DFT results

TaRh3Ge (Cmmm) by r²SCAN -> V/N 14.6 Å^3/atom
Y2Te2S (Pnma) by r²SCAN+rVV10 -> V/N 27.0 Å^3/atom
CsBaBi (F-43m) by r²SCAN+rVV10 -> V/N 53.9 Å^3/atom
Mn2VS4 (P2/m) by r²SCAN+rVV10 -> V/N 17.3 Å^3/atom
K3SrNb2Mo2O12 (C2/c) by r²SCAN -> V/N 12.5 Å^3/atom
In2WN4 (Cmcm) by r²SCAN -> V/N 13.8 Å^3/atom
Zr3TaRe6Zn2 (P3m1) by r²SCAN -> V/N 16.7 Å^3/atom
LaRhB (Cmmm) by r²SCAN -> V/N 18.2 Å^3/atom
CrIr (Pmma) by r²SCAN -> V/N 13.4 Å^3/atom
TeSO (P-1) by r²SCAN -> V/N 22.0 Å^3/atom
CaVO3 (P21/c) by r²SCAN+U -> V/N 10.8 Å^3/atom
Ag2CdSiS4 (I-42m) by r²SCAN+rVV10 -> V/N 21.9 Å^3/atom
NiPd6Hg5 (P4/mmm) by r²SCAN -> V/N 16.8 Å^3/atom
ZrCo2Ag (P-1) by r²SCAN -> V/N 14.9 Å^3/atom
Cu6Sn (P21/m) by r²SCAN -> V/N 13.3 Å^3/atom
NiHfTe (P4/nmm) by r²SCAN+rVV10 -> V/N 20.8 Å^3/atom